HfPb5C3Ge3 (space group P3m1), at 2 GPa | DFT-PBEsol | volume 21.6 Å³ per atom
TaNb2VO10 (space group Amm2, no. 38) | DFT-PBEsol | volume 16.3 Å³ per atom
ScSbSe2Te (space group R3m) | DFT (LDA) | volume 26.0 Å³ per atom
IrCoNiSi6 (space group P3m1) | SevenNet-0 (machine-learned potential) | volume 14.0 Å³ per atom